First-principles data

r²SCAN predicts that CaAg2O4 (I41/a) has a mass per unit volume of 5.99 g cm⁻³, an energy above the convex hull of competing phases of -61 meV per atom and a cohesion energy of 3.85 eV atom⁻¹.